As2 Ba1 Cu6 in P4/mmm, #123 by optB86b-vdW → density 7.33 g/cm3, decomposition energy (negative if stable) 24 meV atom⁻¹, total density of states (TDOS) at E_F 0.33 per eV per atom
Ge1 In1 Se1 in R-3m, #166 by r2SCAN+rVV10 → density 5.41 g/cm3, decomposition energy (negative if stable) 6 meV atom⁻¹, energy of cohesion 3.57 eV atom⁻¹
rock-salt titanium(IV) carbide by r²SCAN → density 4.91 g/cm3, decomposition energy (negative if stable) -48 meV atom⁻¹, energy of cohesion 7.13 eV atom⁻¹, total density of states (TDOS) at E_F 0.12 per eV per atom; vs experiment: density 4.9 g/cm³ (cubic), cohesive energy 7.33 eV per atom (NaCl type)
inverse perovskite La3InN by r²SCAN → density 6.67 g/cm3, decomposition energy (negative if stable) -76 meV atom⁻¹, energy of cohesion 4.83 eV atom⁻¹, total density of states (TDOS) at E_F 0.44 per eV per atom; vs experiment: density 6.821 g/cm³ (cubic, calculated from X-ray lattice parameter)
Co1 Si3 Sr1 in I4mm, #107 by r²SCAN → density 4.57 g/cm3, decomposition energy (negative if stable) 109 meV atom⁻¹, energy of cohesion 4.46 eV atom⁻¹, total density of states (TDOS) at E_F 0.39 per eV per atom
Mg1 Se4 Zn3 in P-43m, #215 by r²SCAN → density 4.72 g/cm3, decomposition energy (negative if stable) 14 meV atom⁻¹, energy of cohesion 3.02 eV atom⁻¹
YNiIn2 in Cmcm by r²SCAN → density 7.61 g/cm3, decomposition energy (negative if stable) -23 meV atom⁻¹, energy of cohesion 3.93 eV atom⁻¹, total density of states (TDOS) at E_F 0.41 per eV per atom
strontium dioxide in Immm, #71 by r²SCAN → density 4.36 g/cm3, decomposition energy (negative if stable) 23 meV atom⁻¹, energy of cohesion 4.57 eV atom⁻¹; vs experiment: SrO2 (tetragonal, I4/mmm): density 4.78 g/cm³ (298 K)